[PBEsol] VMgO2 (C2/m, no. 12), +2% uniaxial deformation along [100], cell otherwise fixed: total magnetic moment per atom = 0.0 μB/atom
[AM05+SOC] NiNb (P4/mmm, no. 123), cell parameters taken from NbPt: total magnetic moment per atom = 0.0 μB/atom
[r2SCAN] Al4FeMn3 (P4/mmm, no. 123), biaxially strained by +3% in the (110) plane (remark: doubtful: the cell isn't fully relaxed): total magnetic moment per atom = 1.3 μB/atom
[PBEsol] TaMn3Ge2C2 (P3m1): total magnetic moment per atom = 0.6 μB/atom